Computed values

Q: What does DFT-PBEsol give for trigonal KSrBiBr₆ [No. 149]?
A: The Voigt–Reuss–Hill shear modulus is 3.94 GPa, the isotropic Young's modulus in the Voigt–Reuss–Hill (VRH) scheme is 10.55 GPa, the C11 is 22.04 GPa, the C12 is 13.69 GPa and the C13 is 7.65 GPa.

Q: What does DFT-PBEsol give for monoclinic TeSe₃O₈ [No. 5]?
A: The Voigt–Reuss–Hill shear modulus is 19.77 GPa, the isotropic Young's modulus in the Voigt–Reuss–Hill (VRH) scheme is 48.60 GPa, the ω_max(Γ) of the simulation cell is 823.7 1/cm, the ν_VRH is 0.229, the polycrystalline longitudinal sound velocity is 3.420 km/s and the aggregate shear-wave velocity VS is 2.027 km/s.